Computed values

Sr3Bi2 in No. 148 was studied in HSE06 (remark: doubtful: it includes the strain energy of another functional's geometry), where its formation energy from the elements equals -1.05 eV/atom.

YFeI in P-3m1 was studied in vdW-DF2, where its formation energy from the elements equals -0.93 eV/atom.

Within r²SCAN, Ca4ZnTe5 in R-3m is found to have a formation energy from the elements of -1.54 eV/atom.

TiRu6Al5 in No. 65 was studied in optPBE-vdW, where its formation energy from the elements equals -0.69 eV/atom.

Within PET-MAD-S 1.6 (machine-learned potential), Pb3SnS4 in C2/c is found to have a formation energy from the elements of -0.63 eV/atom.

Within HSE06, MgSc4Ag2Zn in No. 166 is found to have a formation energy from the elements of -0.25 eV/atom.

Mg2Sn2PAs3 in Pm was studied in MACE-MPA-0 (machine-learned potential), where its formation energy from the elements equals -0.29 eV/atom.

IrSn in No. 63 was studied in MS-B86bl (remark: doubtful: it includes the strain energy of another functional's geometry), where its formation energy from the elements equals -0.21 eV/atom.

Within PET-OMat-S (machine-learned potential), SrPdBr6 in No. 148 is found to have a formation energy from the elements of -1.03 eV/atom.

Within MS2, Ba2La2O5 in P4/mmm (remark: doubtful: it includes the strain energy of another functional's geometry) is found to have a formation energy from the elements of -2.89 eV/atom.

MgCdZn4S6 in P3m1 was studied in WC, where its formation energy from the elements equals -0.88 eV/atom.

TaNi3 in Pm-3m was studied in mBEEF, where its formation energy from the elements equals -0.17 eV/atom.

Within RPA@r2SCAN, PtNi2Si in I-4m2 is found to have a formation energy from the elements of -0.38 eV/atom.

Pt5GaAs in No. 123 was studied in HSE06 (remark: doubtful: it includes the strain energy of another functional's geometry), where its formation energy from the elements equals -0.55 eV/atom.

HfMn3Ga8 in No. 156 was studied in MS1 (remark: doubtful: it includes the strain energy of another functional's geometry), where its formation energy from the elements equals -0.04 eV/atom.

Within r²SCAN, CdS in No. 136 is found to have a formation energy from the elements of -0.76 eV/atom. Experiment gives CdS (P63mc) a formation enthalpy of -161.9 kJ/mol (single crystal, 298 K).